Simulation summary

compound, symmetry, system, functional, remark, result
NbV₂Al, "Fm3̄m, #225", -, PBEsol, -, a-axis lattice constant 6.186 angstrom
(110)-oriented Sc₅RhAu₄ surface, "P4/mmm, #123", 4.7 Å film, LDA, -, density of electronic states g(E) within roughly 0.2 eV on either side of the Fermi level 0.931 states/eV per atom
Na3TaS4, I-42m, -, SevenNet-0 (machine-learned potential), without LO-TO splitting, ω_max(Γ) 429 cm-1
Pb₆S₅Se, "P3̄m1, #164", "neutral Pb vacancy (V_Pb) (site 3 of 3), 36-atom cell", DD-r²SCANH, -, theoretical largest gap near E_F 0.952 eV
(110)-oriented ZrPt₅Zn₄ surface, "P4/mmm, #123", 4.1 Å film, HSE06, -, work function 4.37 eV
La₉AlSn₂, "P4/mmm, #123", "neutral Al-on-Sn antisite defect (Al_Sn), 24-atom cell, from the pure elements", PET-OMAD-S (machine-learned potential), -, formation energy E_f 1.36 eV
(100)-oriented Ag₂ZnIn surface, "I4/mmm, #139", 6.2 Å film, GAM, -, work function 4.02 eV
(110)-oriented MnGaB surface, "Cmmm, #65", 5.5 Å film, HSE06, -, maximum spin magnetic moment on a single atom 3.462 Bohr magnetons
TaRu3, -, "(0001) film, about 9 Å thick, with Rh for the outermost Ru", N12-SX, -, theoretical bandgap 0.00 eV
VMoFe₂, "P4/mmm, #123", -, PBEsol, -, density of electronic states g(E) within roughly 0.2 eV on either side of the Fermi level 0.584 states/eV per atom; Fermi velocity averaged over the Fermi surface 3.388 10⁵ m/s; polycrystalline shear modulus in the Voigt-Reuss-Hill approximation 111.6 GPa; polycrystalline Young's modulus (Hill) 294.1 GPa; second-order elastic constant C11 476.6 GPa; second-order elastic constant C12 153.4 GPa
(110)-oriented LaYAgAl surface, "P4mm, #99", 5.0 Å film, PBEsol, -, density of electronic states g(E) within roughly 0.2 eV on either side of the Fermi level 1.276 states/eV per atom
(001)-oriented HfRhSi surface, "Pnma, #62", 11.1 Å film, HSE06, doubtful: it includes the strain energy of another functional's geometry, surface energy 2.69 J/m^2